Formula & Space group & System & Method & Remark & Result \\
\hline
O-atom transfer RuOF4(g) + CO(g) → RuF4(g) + CO2(g) & - & - & ωB97X-D3(BJ) & - & reaction entropy at 298 K and 1 bar 21.9 J/(mol K); zero-point contribution to the reaction enthalpy 4.5 kJ/mol \\
titanium disilicide & Fddd, #70 & unsupported Ø 1 nm nanowire with [001] axial orientation, made, with a the shortest axis and c the longest, 48 atoms per repeat, as Ti16Si32 & RPBE on rescaled r2SCAN geometries & partly reconstructed from the ideal cut; functionals differ widely on its moments & largest atomic magnetic moment 0.32 μB; lowest atomic magnetic moment (negative if opposed to the largest) -0.01 μB; net sum of the atomic magnetic moments (per 48-atom cell) 1.55 μB \\
polar orthorhombic (Pca21) HfO2 with uncompensated vacancies on 1.56% of the O sites & - & stress-free, Hf32O63 cell & PBEsol & not checked against measurements & mean static permittivity (at fixed strain) 22.3; mean optical permittivity 5.33; static permittivity along the long axis a (at fixed strain) 20.1; static permittivity along b (at fixed strain) 24.7; static permittivity along the polar axis c (at fixed strain) 22.2 \\
gas-phase reaction GeH3(OEt) → GeH3(OH) + C2H4 & - & - & ωB97M-V//PBE0-D3(BJ) & not checked against measurements & activation enthalpy at 298 K (one step) 262.2 kJ/mol; Gibbs energy of activation at 298 K and 1 bar (one step) 259 kJ/mol; Gibbs energy of activation at 500 K and 1 bar (one step) 258 kJ/mol; Gibbs energy of activation at 700 K and 1 bar (one step) 256 kJ/mol \\
a-InGaZnO (In:Ga:Zn = 2:2:1) & - & O atom (neighbours Ga at 1.88 Å (which has 4 O), Ga at 1.90 Å (4 O), In at 2.12 Å (6 O)), defect-free, quenched sample 7 & LAK ΔSCF on r2SCAN geometries & not checked against measurements; a learned potential made the glass & core-level O 1s binding-energy shift (relative to its element's mean in the defect-free film) 0.62 eV \\
rutile TiO2 with 1 La for Ti and 1 Ta for Ti in 16 formula units & - & lowest arrangement found, stress-free, space group P1, the ideal rutile cell's axes a ≤ b, single domain at 0 K and fixed strain & PBEsol & the same calculation in r2SCAN+rVV10 missed its lab check; the rutile cell is partly reconstructed; the rutile cell can't hold a distortion that may lower it; the cell is polar, so this may be a frozen ferroelectric's response; undoped rutile TiO2 comes out much too soft & mean static permittivity 144; static permittivity along a 113; static permittivity along b 120; static permittivity along c 198 \\
germanium & Fd-3m, #227 & Ge-site Si at the (111) ISF, charge 0, relative to its site in the bulk & HSE06 on r2SCAN geometries (VASP) & not checked against measurements & site energy (0.4 Å from the fault's middle, in hexagonal stacking) 0.003 eV; site energy (2.9 Å from the fault's middle, in hexagonal stacking) 0.007 eV; site energy (3.7 Å from the fault's middle, in cubic stacking) -0.004 eV \\
α-cristobalite SiO2(101) with 4.9 single silanols per nm² & - & C atom (bonded to 3 H and Al; C-Al 1.96 Å) of intact adsorbed AlMe2Cl, coverage 0.61 per nm² & HSE06 ΔSCF on r2SCAN+rVV10 geometries & its lab check passed, but had no case like this & core-level C 1s binding energy (from the vacuum level of the adsorbate-free surface, calibrated to one measured line) 289.03 eV \\
Ge–Sn bond oxidation by peracetic acid in water (Ge(OH)$_3$–SnH$_3$ cluster model of GeSn) & - & 3 further explicit waters, etchant at 1 mol/L, multistep oxidation & ωB97M-V/C-PCM//B3LYP-D4 & this method missed its lab check & Gibbs energy of the reactant complex relative to the separated reactants (25 °C) 21.6 kJ/mol; Gibbs energy of the first transition state relative to the separated reactants (Sn-O forms and Ge-Sn breaks, 25 °C) 81.3 kJ/mol; Gibbs energy of the intermediate relative to the separated reactants (with the bond broken and nothing in its place, 25 °C) 67.2 kJ/mol; Gibbs energy of the second transition state relative to the separated reactants (Ge-O forms, O-O breaks and H transfer, 25 °C) 89.4 kJ/mol; Gibbs energy of the product complex relative to the separated reactants (25 °C) -343.7 kJ/mol \\
pair of neutral Cl and Lu atoms in vacuum & - & lowest electronic state found, classical scattering by the repulsive part of the potential, by centre-of-mass energy & scalar-relativistic MP2 & not checked against measurements; less sure, as one determinant describes the pair poorly & momentum-transfer cross section (at 100 eV) 4.09 Å²; momentum-transfer cross section (at 300 eV) 2.51 Å²; momentum-transfer cross section (at 1000 eV) 1.32 Å² \\
the reaction Al(Me-amd)Cl2* → AlCl2* + Me-amd* on Al/Sc-terminated Al3Sc(111) & - & Me-amd: N,N'-dimethylacetamidinate & rev-vdW-DF2 & this method missed its lab check; a pose with a barely broken bond is lower & activation barrier from the adsorbed reactant 0.34 eV \\
cubic indium phosphide & F-43m, #216 & substitutional Mo on the In site (Mo$_{\mathrm{In}}$) & DD-RSH-CAM & less sure for a partly filled d or f shell & transition level above valence band (+1/0) 1.01 eV; transition level below conduction band (+1/0) 0.44 eV \\
vapor-phase Si(SiCl$_3$)Cl splitting into neutral SiCl and SiCl$_3$ fragments & - & - & CCSD(T)//ωB97X-D3(BJ) & not checked against measurements & bond dissociation energy at 0 K 2.56 eV \\
gaseous Co(SiH2Cl)(tmeda)Cl & - & tmeda: tetramethylethylenediamine & ωB97X-D3(BJ) & - & dipole moment 7.77 D \\
underdense amorphous InGaZnO$_4$ of density 4.75 g/cm³ & - & O atom (bonded to 3 In; 3.38 Å from the defect) at interstitial H (charge +1; as a hydroxyl; nearest metals In at 2.7 Å, In at 2.8 Å, Zn at 2.9 Å, In at 3.2 Å and In at 3.6 Å) & LAK on r2SCAN geometries & such values missed their lab check; a learned potential made the glass; includes a lasting rearrangement of the glass; the sign means little, as η is near 1 & quadrupole coupling C_Q of ¹⁷O -3.66 MHz \\
neutral complex [Cu(C$_3$H$_6$NO$_2$)(H$_2$O)] in water & - & T-shaped, singlet, ligand bound by 1 amine N and 1 carboxyl O; ligand, in any protonation state: L-alaninate & B3LYP-D4/C-PCM with 12 explicit outer waters & - & mean bond length from Cu to the ligand's amine N 1.950 Å; mean bond length from Cu to the ligand's carboxyl O 2.371 Å; mean bond length from Cu to water 1.928 Å; number of hydrogen bonds donated to the outer waters 3; number of hydrogen bonds accepted from the outer waters 4 \\
gas-phase reaction Si(tBu)(OMe)3 → SiH(OMe)3 + Me2C=CH2 & - & - & PBE0-D3(BJ) & not checked against measurements & reaction enthalpy at 298 K 118.6 kJ/mol; reaction entropy at 298 K and 1 bar 185 J/(mol K) \\
surface reaction CHCCH_ads → CHCC_ads + H_ads on CoSi$_2$(110), Co/Si termination & - & - & RPBE//rev-vdW-DF2 & - & activation barrier from the adsorbed reactant 0.97 eV \\
anatase TiO2 with 1 Be for Ti and 1 interstitial Be in 16 formula units & - & lowest arrangement found, stress-free, space group P1 & DD-PBE0 on r2SCAN+rVV10 geometries & not checked against measurements & calculated band gap 3.74 eV \\
single Li atom on freestanding pristine monolayer InSe & - & where it lands, in a periodic sheet of 64 atoms & HSE06+rVV10 on r2SCAN+rVV10 geometries & the spin state depends on the k-mesh & highest filled level relative to the vacuum (on the atom's side) -3.95 eV; lowest empty level relative to the vacuum (on the atom's side) -3.81 eV \\
fluorinated m-HfO$_2$(-111) with 18.3 F/nm² & - & reaction Hf* + 4 F* + 2 Sn(acac)2(g) → Hf vacancy + HfF2(acac)2(g) + 2 SnF(acac)(g) at a top Hf atom (originally bonded to already come out onto the surface, 6.3 Å from its site, and has 6 F), in a rebuilt form of the surface, 1.31 nm² cell & RPBE//r2SCAN+rVV10 & r2SCAN+rVV10 missed its lab check on which materials etch; the surface has many rebuilt forms, and lower ones may exist; the surface is metastable, as it has a lower form & overall reaction energy per atom removed 0.09 eV \\
carbon & Fd-3m, #227 & substitutional Mo (Mo$_{\mathrm{C}}$), charge +1, 1 unpaired electron & HSE06 & rough, as its electronic state depends on the k-points & distance from Mo to C (the 4 nearest C) 1.84 Å; stretching force constant between Mo and C (the 4 nearest C) 32.8 eV/Å² \\
orthorhombic Pbca (antipolar) ZrO$_2$ doped with Mo at a 12.5% cation-site fraction, charge balanced by cation vacancies at a 6.25% cation-site fraction & - & stress-free, one quasi-random Zr26Mo4O64 cell & r2SCAN+rVV10 & not checked against measurements & shortest edge of the pseudocubic cell 4.980 Å; middle edge of the pseudocubic cell 5.072 Å; longest edge of the pseudocubic cell 5.240 Å \\
(2×1)-reconstructed Si(100) surface with each dimer bearing one H and one OH, the latter always on the same side of the row, and then 2.5 × 10¹⁴ cm⁻² of F put in place of OH & - & recoil ejection of F from the surface, kick along the outward normal to the F atom, which has 1 F-Si bond to the surface and lies 0.60 Å below the highest atom, 1.18 nm² cell at 0 K, one trajectory after a recoil of 6.895 eV & r2SCAN molecular dynamics & - & force pulling the F back (at 6.72 fs) 3.82 eV/Å; force pulling the F back (at 14.71 fs) 2.93 eV/Å; force pulling the F back (at 23.71 fs) 2.06 eV/Å; force pulling the F back (at 34.21 fs) 1.12 eV/Å; force pulling the F back (at 47.71 fs) 0.55 eV/Å; force pulling the F back (at 62.71 fs) 0.26 eV/Å \\